| Formula | Space group | System | Method | Result |
|---|---|---|---|---|
| zinc-blende GaP | No. 216 | K substitutional on Ga | DFT-r2SCAN | distance between K and its nearest neighbor P in the 0 charge state 2.78 Å; K off-site displacement, q = 0 1.21 Å; distance between K and its nearest neighbor P in the -1 charge state 2.70 Å; K off-site displacement, q = -1 1.08 Å; distance between K and its nearest neighbor P in the -2 charge state 2.73 Å; K off-site displacement, q = -2 0.96 Å |
| Ga3AlP4 | P-43m | K on Al's site, an ordered alloy | DFT-HSE06 | distance between K and its nearest neighbor P in the +1 charge state 2.82 Å; K off-site displacement, q = +1 0.72 Å; distance between K and its nearest neighbor P in the -1 charge state 2.70 Å; K off-site displacement, q = -1 0.64 Å; distance between K and its nearest neighbor P in the -2 charge state 2.81 Å; K off-site displacement, q = -2 0.72 Å |